Simulation summary

Crystal & Case & Method & Remark & Average ICOHP per intact Si–Si back bond before the surface is modified, for a lifted surface Si that goes on to bind 1 added Cl [eV] & Mean ICOHP of unbroken backbonds to Si after surface modification (lifted surface Si bound to 1 of the added Cl atoms) [eV] \\
\hline
Cl-passivated Si(111) slab, one Cl per top Si atom, with 3.5 Cl per square nanometre adsorbed on it & surface area of 1.15 nm² per cell & r2SCAN+rVV10 & a rebuilt layer, which a real surface needn't reach; from a provisional projection & -5.52 & -5.18 \\